First-principles data

RPBE gives substitutional Mo on Si sites at the (112)[11̄0] symmetric tilt grain boundary of C11b-MoSi₂ (one antisite per 0.82 nm² of boundary area) (remark: not checked against measurements; the antisite atom relaxes over 1 Å off that site) a lowest segregation energy, referenced to a substitutional site in bulk MoSi₂ (negative values favour segregation) of -2.54 eV.